{"compound": "ZrYN₂", "space_group": "#123", "method": "r²SCAN", "elastic constant C13 [GPa]": 97.80, "elastic constant C33 [GPa]": 449.3, "elastic constant C44 [GPa]": 147.4, "Poisson's ratio (Hill average)": 0.210, "longitudinal speed of sound in a polycrystal [km/s]": 8.004, "transverse speed of sound in a polycrystal [km/s]": 4.850}